We ran r2SCAN+rVV10 with HSE06 band edges on Fm-3m LaN(100) on Fm-3m PbSe(100) and found that its VBO (LaN − PbSe) is -0.56 eV. When interfacial W_Ti in TiN(001)/In₀.₅Ga₀.₅As(001) (areal density 1.44 × 10¹⁴ cm⁻²) is calculated with HSE (remark: the Fermi level reaches a band edge; an idealized interface; the same calculation in r2SCAN failed its lab check on Si and Ge), the electron barrier height is -0.33 eV and the p-type Schottky barrier height is 0.96 eV.